First-principles data

H_i near SiO2 on polar-face 4H-SiC (model 3), 0.1 Å into the amorphous SiO2 from interface 2, the C face, (000-1), of 4H-SiC against SiO2, bonded to 1 C at charge +1, bonded to 1 Si at charge -1, Fermi level at the VBM of 4H-SiC, against H2 molecules by HISS (remark: one site in one model; not checked against measurements) → defect formation energy in charge state +1 -1.15 eV, defect formation energy in charge state 0 2.17 eV
Zn on Al's site near the interface of amorphous Al2O3 on amorphous InGa3Zn2O8, 0.7 Å into the amorphous Al2O3 from interface 1, at a site bonded to 6 O, Fermi level at the VBM of amorphous InGa3Zn2O8, against hcp Zn and fcc Al by HSE06 (remark: one site in one model; a hybrid's energy for a metal is a doubtful reference; not checked against measurements) → defect formation energy in charge state 0 6.33 eV, defect formation energy in charge state -1 6.93 eV
Ir(CH2CHCHCH2)Cp adsorbed on Ir(100) by RPBE//rev-vdW-DF2 (remark: the same calculation in rev-vdW-DF2 missed its lab check) → formation energy (against Ir(CH2CHCHCH2)Cp(g)) 0.16 eV, formation energy E_f with respect to solid iridium and gaseous CH4 and H2 12.37 eV
near-interfacial C_i defect in the Al2O3-on-4H-SiC(0001) structure, 4.0 Å into the amorphous Al2O3 from interface 2, the C face, (000-1), of 4H-SiC against Al2O3, bonded to 1 Al + 2 O at charge +2, bonded to 5 Al at charge -4, Fermi level at the VBM of 4H-SiC, against graphite by r²SCAN (remark: one site in one model; includes a wider rearrangement of the stack; not checked against measurements) → defect formation energy in charge state 0 3.16 eV
interstitial H in amorphous In-Hf-Zn oxide (In:Hf:Zn = 3:1:2), mean over sites, Fermi level at the conduction band minimum, against ½H2 by HSE06 (remark: a learned potential made the glass; not checked against measurements; some of its traps are shallow in r2SCAN, and may ionise in a larger cell) → formation energy in charge state -1 0.37 eV
vacancy on the Si site near the interface of the HfO2/SiO2 layers on Si(110), 0.6 Å into the Si from interface 4, the lower (110) face of Si against SiO2, at a site bonded to 1 O + 3 Si, Fermi level at the VBM of Si, against Si by HISS (remark: one site in one model; includes a wider rearrangement of the stack; not checked against measurements) → defect formation energy in charge state -1 5.06 eV
Cl interstitial in low-density amorphous InGaZnO4 (4.75 g/cm³), site where it sits as a chloride ion in charge state -1, Cl bonded to In at 2.60 Å and Zn at 2.71 Å, E_F at the CBM, relative to ½Cl2 by r²SCAN (remark: a learned potential made the glass; not checked against measurements; one site in one model) → formation energy in charge state -1 -1.58 eV
near-interface H interstitial in Al2O3/Ge(001), 0.3 Å into the Ge from interface 2, the lower (001) face of Ge against Al2O3, bonded to 1 O at charge +1, bonded to 1 O at charge -1, Fermi level at the VBM of Ge, against H2 molecules by r²SCAN (remark: one site in one model; not checked against measurements) → defect formation energy in charge state +1 -0.30 eV
interstitial N near the interface of SiO2 on Si3N4, 1.1 Å into the amorphous SiO2 from interface 2, bonded to 1 N + 1 Si at charge +1, bonded to 3 Si at charge -3, Fermi level at the VBM of amorphous Si3N4, against N2 molecules by r²SCAN (remark: one site in one model; includes a wider rearrangement of the stack; the defect moves or rebonds away from this site; not converged with the cell's size; an unsure charge correction; not checked against measurements) → defect formation energy in charge state -3 7.34 eV
V_O near the interface of m-ZrO2 (001) over amorphous SiO2, 0.5 Å into the monoclinic ZrO2 from interface 2, at a site bonded to 1 Si + 2 Zr, Fermi level at the VBM of monoclinic ZrO2, against O2 molecules by HSE06 (remark: one site in one model; not checked against measurements) → defect formation energy in charge state +1 2.32 eV, defect formation energy in charge state 0 5.73 eV
SiH3SiH2SiH2 surface species on the silicon termination of C54-TiSi2(111) with CH3CH(CH3)O preadsorbed at an areal density of 4.4 nm⁻², surface cell area 1.36 nm² by optB88-vdW//rev-vdW-DF2 (remark: the same calculation in rev-vdW-DF2 missed its lab check on clean surfaces; the surface itself rearranges; the layer rearranges into a higher form than its reference, and a lower one may exist; the layer has a lower arrangement that the search missed; the search may have missed a lower arrangement of the layer) → formation energy relative to SiH4(g) and H2(g) 0.51 eV, shift in adsorption energy vs. the clean surface (positive if weaker) 1.11 eV
Cu_i near the SiO2/Si0.75Ge0.25(001) interface, Si0.75Ge0.25 strained to Si, 2.3 Å into the Si0.75Ge0.25 from interface 2, bonded to 1 Ge + 5 Si at charge +1, Fermi level at the VBM of Si0.75Ge0.25, against fcc Cu by r²SCAN (remark: one site in one model; not checked against measurements) → defect formation energy in charge state +1 1.16 eV
SiHI2 adsorbed on the Si-terminated (10-12) face of TaSi2 after preadsorption of 3.9 N(CH3)2 species per nm², surface cell area 1.53 nm² by rev-vdW-DF2 (remark: this method missed its lab check on clean surfaces; the layer rearranges into a higher form than its reference, and a lower one may exist) → ΔE_form with HI, SiH4 and H2 gases as the energy reference -1.49 eV
V_N defect in the interface region of Al2SiO5 on GaN(0001), 1.5 Å into the GaN from interface 1, the Ga face, (0001), of GaN against Al2SiO5, at a site bonded to 4 Ga, Fermi level at the VBM of GaN, against N2 molecules by HISS (remark: one site in one model; the defect moves or rebonds away from this site; includes a wider rearrangement of the stack; not converged with the cell's size; not checked against measurements) → defect formation energy in charge state +3 -5.19 eV, defect formation energy in charge state +2 -2.06 eV
SiH adsorbed on the Si-terminated Mo3Si(110) surface pre-covered by 8.9 C nm⁻², surface cell area 1.35 nm² by optB88-vdW//rev-vdW-DF2 (remark: the same calculation in rev-vdW-DF2 missed its lab check on clean surfaces; the surface itself rearranges; the layer rearranges into a higher form than its reference, and a lower one may exist; may include a further rebuilding of the surface) → formation energy relative to SiH4(g) and H2(g) 0.08 eV
interstitial H near the interface of Al2O3 on cation-terminated In0.5Ga0.5As(001), 4.4 Å into the amorphous Al2O3 from interface 1, the upper cation-terminated (001) face of In0.5Ga0.5As against Al2O3, bonded to 1 O at charge +1, bonded to 1 Al at charge -1, Fermi level at the VBM of In0.5Ga0.5As, against H2 molecules by HISS (remark: one site in one model; not checked against measurements) → defect formation energy in charge state 0 2.30 eV, defect formation energy in charge state -1 1.74 eV